Computed values

initially bare α-quartz SiO2(0001), closed by siloxane bridges, after adsorbing 1.4 HCl per nm², removal of one surface atom as H2O(g), 1.44 nm² cell by RPBE//r2SCAN+rVV10 (remark: not checked against measurements; a rebuilt layer, which a real surface needn't reach; an upper bound) -> removal energy at the easiest site found, with any ligands taken from the surface 4.81 eV
TaC (space group Fm-3m), interstitial Ru by optB86b-vdW on r2SCAN geometries (remark: not checked against measurements) -> heat of solution of Ru from bulk ruthenium 8.95 eV
amorphous 1:2:1 indium-gallium-zinc oxide, O atom (neighbours Ga at 1.83 Å (which has 4 O), Ga at 1.85 Å (4 O), In at 2.32 Å (6 O)), pristine structure from quench run 4, 1 eV line broadening, absolute energy scale set by the measured peak of ZnO by r2SCAN with a full core hole (remark: not checked against measurements; a learned potential made the glass) -> peak absorption cross section at the oxygen K edge (1st peak out of 3) 1.11 Mb, σ_abs at O K-edge peak 2 of 3 1.01 Mb, σ_abs at the 3rd of 3 O K-edge peaks 0.48 Mb
second transition state for hydrolysis of the Ga–P bond in the GaP cluster model Ga(OH)2(H2O)-PH2 in water, 6 further explicit waters, in pure water, hydrolysis; at this point: Ga-P breaks by ωB97M-V/SMD//B3LYP-D4 -> Wiberg bond index of the Ga–P bond to the leaving group 0.20, IAO charge on the central Ga atom 1.31 e, IAO charge on the leaving P 0.12 e